Within r2SCAN, tetragonal Ni₄ScGe₂ (P4₂/mnm, No. 136) is found to have a shear modulus of 60 GPa and a Young's modulus of 162 GPa.
Within r2SCAN+rVV10, the tetragonal Ti₄ON₄ (110) surface (I4/m, No. 87) is found to have a work function of 3.6 eV.
Within r2SCAN+rVV10, witherite (barium carbonate) (Pnma, No. 62) is found to have a bulk modulus of 57 GPa. Experimentally, it has a bulk modulus of 50.4 GPa (witherite, single crystal, 298 K, high-pressure X-ray diffraction).
orthorhombic WPt₁₅Se₁₆ (Fmm2, No. 42) was studied in r2SCAN, where its density equals 10.45 g/cm³, its energy above competing phases equals 121 meV/atom and its cohesive energy equals 4.46 eV/atom.
MgZrN2 (I41/amd) (face: (1 0 0)) was studied in a search for surface states (r2SCAN), where its theoretical gap at the face equals 0.92 eV.
CaLa2S2F4 (I4/mmm) was studied in r2SCAN, where its formation energy equals -3.7 eV per atom.
the triclinic neodymium orthoborate (010) surface was studied in r2SCAN+rVV10 (remark: about 1.8 eV less on a face of like energy; 4f levels left out), where its semilocal electron affinity equals 1.96 eV and its semilocal ionisation energy equals 7.46 eV.
monoclinic AlFe₃Mn₄ (Cm, No. 8) was studied in r2SCAN, where its magnetic moment equals 1.8 μB per atom.
tetragonal ordered Hg₀.₈Cd₀.₂S (I-4m2, No. 119) was studied in r2SCAN+rVV10, where its elongation of the equilibrium shape equals 1, its flatness of the equilibrium shape equals 1.29, its mean surface energy of the equilibrium shape equals 0.39 J/m², its formation energy of a 5 nm particle equals -0.233 eV per atom and its sphericity of the equilibrium shape equals 0.91.
Within r2SCAN, the monoclinic CuNi₆Zr₂ (130) surface (C2/m, No. 12) (no spin) is found to have a work function of 4.2 eV.
Within r2SCAN, monoclinic Bi₈K₂Se₁₃ (C2/m, No. 12) is found to have a magnetic moment of 0.0 μB per atom.
SrB6 (Pm-3m) was studied in r2SCAN, where its formation energy equals -0.5 eV per atom. Experiment gives SrB6 (Pm-3m) a formation enthalpy of -0.312 eV/atom (298 K).
Within GW (G₀W₀@r2SCAN), orthorhombic calcium stannate (Pnma, No. 62) (start: r²SCAN) is found to have a theoretical band gap of 4.8 eV. Measurements on it find a band gap of 4.4 eV (orthorhombic perovskite).
Within PBEsol, tetragonal Nb₇Ti (I4/mmm, No. 139) is found to have a bulk modulus of 172 GPa.
Within HSEsol, Mg4Cd8Zn4Te15S (P1) is found to have a theoretical band gap of 2.0 eV.
Within r2SCAN, the trigonal AlPt₆La₂ (10-10) surface (P-3m1, No. 164) (remark: on (10−10), S next to La and Pt, H to Pt) is found to have an energy of H2S's fragments side by side in r2SCAN of -2.68 eV.